| crystal | symmetry | theory | remark | mean electron effective mass [electron masses] |
|---|---|---|---|---|
| In2Al3P4As | R3m | DFT-LDA | - | 0.35 |
| HgMgS2 | P3m1 | GGA-PBEsol | - | 0.11 |
| ScAuO2 | R-3m | vdW-DF2 | - | 0.59 |
| orthorhombic Cl₃F₃Fr₂GaNa | Fmm2 | r²SCAN | - | 0.47 |
| monoclinic Br₂Cl₂KRbTl₂ | P2/m | DFT-LDA | - | 0.41 |
| BeAg2SiS4 | I-42m | PBEsol+D3 | - | 0.24 |
| Y2H2Te3Se | Pm | rVV10 | - | 0.63 |
| orthorhombic Cl₄Cs₃Rb | Cmmm | GGA-PBEsol | - | 0.41 |
| cubic LuN₄Sc₃ | P4̄3m | r2SCAN-L | doubtful | 0.84 |
| Ba4Ge3O10 | I4/mmm | SOGGA | - | 0.27 |
| trigonal Cl₆CsLiTe | P312 | r2SCAN+D4 | - | 1.97 |
| W2SO5 | P4mm | GGA-PBEsol | doubtful | 0.27 |
| monoclinic KLaRbS₃TeY | Pm | GGA-PBEsol | doubtful | 0.55 |
| tetragonal AgAuBInS₄ | I4̄ | GAM | - | 0.15 |
| trigonal MgSe₂Zn | P3m1 | GGA-PBEsol | - | 0.13 |
| ScTaO4 | I41/a | TASK | - | 1.68 |
| cubic AuHfIn | F4̄3m | TASK | - | 0.39 |
| cubic HfMg₆O₈ | Fm3̄m | r²SCAN | - | 0.38 |
| orthorhombic Au₂BaGeSe₄ | I222 | r²SCAN | - | 0.47 |
| cubic Cl₆K₂S | Fm3̄m | r²SCAN | - | 0.50 |
| orthorhombic HfMgO₃ | Cmcm | r²SCAN | - | 0.79 |
| monoclinic AuClI₂Rb₄ | P2/m | MGGAC | doubtful | 0.86 |
| rhombohedral Bi₃ScSe₆ | R3m | rVV10 | - | 0.17 |
| rhombohedral As₂BeCs₄ | R3̄m | GGA-PBEsol | - | 0.29 |
| rhombohedral I₂NaTl | R3m | r²SCAN | - | 0.62 |
| Cd3ZnS2Te2 | R3m | rMS-RPBEl | - | 0.11 |
| Ga7P4As2Sb | R3m | r²SCAN | doubtful: the gap is so narrow that the bands may be inverted | 0.19 |
| cubic AsKNa₂ | Fm3̄m | PBEsol+D3(BJ) | - | 0.10 |
| orthorhombic Ca₂CdO₃ | Immm | r²SCAN | - | 0.36 |
| BaIn2P2 | R-3m | TASK | - | 0.13 |
| orthorhombic Cd₃MgS₂Se₂ | Fmm2 | GGA-PBEsol | - | 0.13 |
| FrLi3S2 | P-3m1 | r²SCAN | - | 0.41 |